* thermal ALD of Mo on Mo(110) from Mo((CH3)3CN)2Cl2, then CH3CH2I, then H2, doses: 10 Pa for 2 s then 100 Pa for 10 s then 100 Pa for 10 s, with 5 s purges: a mean-field microkinetic model on optB88-vdW//rev-vdW-DF2 (worse than guessing on published processes) (remark: this model missed its lab check; the model has no sink for the precursor's carbon, so any that stays limits growth; no growth of Mo, with solid C favoured; that may be false, as this functional puts deposition too far uphill; not yet steady) net Mo gain per ALD cycle at a substrate temperature of 300 °C 0.0063 atoms/nm²
* thermal ALD of MoSi2 on Si-terminated tetragonal MoSi2(112) from Mo(N(CH3)2)4, then SiCl4, then H2, doses: 10 Pa for 2 s then 100 Pa for 10 s then 100 Pa for 10 s, with 5 s purges: a mean-field microkinetic model on RPBE//rev-vdW-DF2 (worse than guessing on published processes) (remark: this model missed its lab check; growth from the precursor alone may be false; the model has no sink for the precursor's carbon, so any that stays limits growth; no growth of MoSi2; that may be false, as this functional puts deposition too far uphill) net Mo gain per ALD cycle at a substrate temperature of 400 °C 0.00 atoms/nm², net Si gain per ALD cycle at a substrate temperature of 400 °C 0.00 atoms/nm²
* thermal ALD of Mo3Si on Si-terminated Mo3Si(110) from Mo((CH3)3CN)2(N(CH3)2)2, then Si3H8, doses: 10 Pa for 2 s then 100 Pa for 10 s, with 5 s purges: a mean-field microkinetic model on r²SCAN+rVV10//rev-vdW-DF2 (worse than guessing on published processes) (remark: this model missed its lab check; growth from the precursor alone may be false; the model has no sink for the precursor's carbon, so any that stays limits growth; saturation is unsure, as dense layers rebuild the surface; no growth of Mo3Si, with solid Si3N4 favoured; that may be false, as this functional puts deposition too far uphill; not yet steady) net Mo gain per ALD cycle at a substrate temperature of 100 °C 0.0078 atoms/nm², net Si gain per ALD cycle at a substrate temperature of 100 °C 0.015 atoms/nm², net Mo gain per ALD cycle at a substrate temperature of 300 °C 0.023 atoms/nm², net Si gain per ALD cycle at a substrate temperature of 300 °C 0.046 atoms/nm²